Compound  Functional  Remark  Result
vertical MoTeS/WTeSe heterostructure of monolayers  r2SCAN+rVV10 with HSE06 band edges  -  conduction band offset of MoTeS with respect to WTeSe -0.773 eV
vertical ZrNI/WSe2 heterostructure of monolayers  r2SCAN+rVV10 with HSE06 band edges  -  conduction band offset of ZrNI with respect to WSe2 -0.706 eV
vertical HgI2/ZrNCl heterostructure of monolayers  r2SCAN+rVV10 with HSE06 band edges  -  conduction band offset of HgI2 with respect to ZrNCl 0.613 eV
vertical ZrS2/MoTeSe heterostructure of monolayers  r2SCAN+rVV10 with HSE06 band edges  -  conduction band offset of ZrS2 with respect to MoTeSe -0.745 eV
vertical SnSb2Te4/WSTe heterostructure of monolayers  r2SCAN+rVV10 with HSE06 band edges  -  conduction band offset of SnSb2Te4 with respect to WSTe -1.35 eV
vertical W0.5Mo0.5S2/MoS2 heterostructure of monolayers  r2SCAN+rVV10 with HSE06 band edges  -  conduction band offset of W0.5Mo0.5S2 with respect to MoS2 0.162 eV
vertical SnSe/PtSeS heterostructure of monolayers  r2SCAN+rVV10 with HSE06 band edges  unreliable, as it has next to no gap  conduction band offset of SnSe with respect to PtSeS 0.916 eV
vertical W0.75Mo0.25Te2/WSSe heterostructure of monolayers  r2SCAN+rVV10 with HSE06 band edges  -  conduction band offset of W0.75Mo0.25Te2 with respect to WSSe -0.295 eV
vertical WSTe/WSSe heterostructure of monolayers  r2SCAN+rVV10 with HSE06 band edges  -  conduction band offset of WSTe with respect to WSSe 0.322 eV
vertical Cu2WS4/MoS2 heterostructure of monolayers  r2SCAN+rVV10 with HSE06 band edges  -  conduction band offset of Cu2WS4 with respect to MoS2 0.293 eV
vertical CaFI/PtO2 heterostructure of monolayers  r2SCAN+rVV10 with HSE06 band edges  -  conduction band offset of CaFI with respect to PtO2 2.97 eV
vertical WS2/MoSSe heterostructure of monolayers  r2SCAN+rVV10 with HSE06 band edges  -  conduction band offset of WS2 with respect to MoSSe -0.138 eV
MgCl2 on SnS  r2SCAN+rVV10 with HSE06 band edges  -  conduction band offset of MgCl2 with respect to SnS 1.11 eV
vertical W0.75Mo0.25S2/WTeS heterostructure of monolayers  r2SCAN+rVV10 with HSE06 band edges  -  conduction band offset of W0.75Mo0.25S2 with respect to WTeS 0.447 eV
vertical MoTe2/GeSe heterostructure of monolayers  r2SCAN+rVV10 with HSE06 band edges  -  conduction band offset of MoTe2 with respect to GeSe -0.571 eV
vertical WSi2N4/PtSSe heterostructure of monolayers  r2SCAN+rVV10 with HSE06 band edges  -  conduction band offset of WSi2N4 with respect to PtSSe 0.899 eV
vertical ZrSeS/WSeS heterostructure of monolayers  r2SCAN+rVV10 with HSE06 band edges  -  conduction band offset of ZrSeS with respect to WSeS -0.857 eV
SrFI on GaTe  r2SCAN+rVV10 with HSE06 band edges  -  conduction band offset of SrFI with respect to GaTe 1.72 eV
vertical SnS2/In2Se3-tet heterostructure of monolayers  r2SCAN+rVV10 with HSE06 band edges  -  conduction band offset of SnS2 with respect to In2Se3-tet -0.906 eV
vertical WTeS/WS2 heterostructure of monolayers  r2SCAN+rVV10 with HSE06 band edges  -  conduction band offset of WTeS with respect to WS2 -0.569 eV
Mo0.75W0.25Te2 on MoS2  r2SCAN+rVV10 with HSE06 band edges  -  conduction band offset of Mo0.75W0.25Te2 with respect to MoS2 0.436 eV
vertical W0.25Mo0.75Se2/HfSSe heterostructure of monolayers  r2SCAN+rVV10 with HSE06 band edges  -  conduction band offset of W0.25Mo0.75Se2 with respect to HfSSe 1.00 eV
MoSe2 on ZrSeS  r2SCAN+rVV10 with HSE06 band edges  -  conduction band offset of MoSe2 with respect to ZrSeS 1.02 eV
vertical WSi2N4/WSeTe heterostructure of monolayers  r2SCAN+rVV10 with HSE06 band edges  -  conduction band offset of WSi2N4 with respect to WSeTe 0.141 eV